Q: What does r2SCAN give for an O atom (bonded to 1 In, 1 Ga and 1 Zn; 2.61 Å from the defect) at an O vacancy holding two H (charge +2; as one H on metal and a hydroxyl; the missing O was bonded to 2 In, 1 Ga and 1 Zn; nearest metals In at 2.0 Å, Zn at 2.1 Å, Ga at 2.3 Å, In at 2.8 Å and Zn at 3.2 Å) in InGaZnO4 with an amorphous structure (remark: not checked against measurements; a learned potential made the glass; without the cell's charged background, about 0.2 eV higher per unit of positive charge; with the core hole its sign may differ)?
A: The initial-state O 1s binding-energy shift (relative to its element's mean in the defect-free film) is 0.03 eV and the initial-state O 1s binding-energy shift (relative to the same atom without the defect) is 0.64 eV.